Task: estimate the r²SCAN+rVV10 result for a Si atom (in Cl4HOSi2; bonded to 3 Cl and Si) of the adsorbed product of the step O-Si(SiCl3)Cl2* + H2O → O-Si(SiCl3)Cl(OH)* + HCl (earlier: Si2Cl6 binds at O-H and loses Cl as HCl; SiCl3 = trichlorosilyl) on α-cristobalite SiO2(101) with 4.9 single silanols per nm² (coverage 0.61 per nm²) (remark: the product may have lower forms).
Answer: shortest Si–Cl bond 2.03 Å, d_max(Si–Cl) 2.06 Å, internuclear distance of the silicon-silicon bond 2.33 Å and height along the surface normal, measured from the adsorbate-free slab's topmost heavy atom 2.9 Å